First-principles data

Within HSE06+D3(BJ), Mo₂NbTiS₈ in P6̄m2, #187 is found to have a cell volume per atom of 17 Å3/atom.